Simulation summary

r²SCAN+rVV10 gives the Wulff shape of rutile (P42/mnm) TiO2 (with water at a chemical potential of -1.5 eV from a free molecule's energy at 0 K, built from the faces (001), (100), (101), (110)) (remark: not checked against measurements) an area share of the (110) faces of 62 %, an area share of the (101) faces of 32 %, an area share of the (100) faces of 6 % and an area share of the (001) faces of 1 %.
r²SCAN+rVV10 gives the Wulff shape of non-polar orthorhombic (Pbcn) ZrO2 (bare, built from the faces (001), (010), (100), (101), (110), (111)) (remark: not checked against measurements; the Pbcn crystal isn't quite a minimum) an area share of the (110) faces of 19 %, an area share of the (111) faces of 69 %, an area share of the (010) faces of 0.0 %, an area share of the (100) faces of 1 %, an area share of the (001) faces of 5 % and an area share of the (101) faces of 7 %.